## hexagonal cesium cadmium phosphide (CsCdP) [P$\bar{6}$m2, No. 187]
PBEsol results
remark: doubtful: the gap is so narrow that the bands may be inverted
hole mass (harmonic mean over directions): 0.189 m_e

## monoclinic intermetallic IrIn$_{2}$ [C2/m, No. 12]
HSE06 results
lowest optical phonon at the zone centre (negative if imaginary): 80.95 cm⁻¹